DFT results

B2SbAs [P-4m2] by PBEsol -> hole conductivity effective mass (directional harmonic mean) 0.233 m0, Hill shear modulus 101.3 GPa, E_VRH 237.5 GPa, c11 266.8 GPa, c12 25.54 GPa
Zn5STe4 [I-4] by GW (G0W0@r2SCAN) -> theoretical energy gap 2.5 eV
Au3Ag2MgLi [C2] by HSE06 -> theoretical energy gap 0.0 eV
GeCSn6 [Cmm2] by PET-MAD-S 1.6 (machine-learned potential) -> average volume per atom 30 Å³ per atom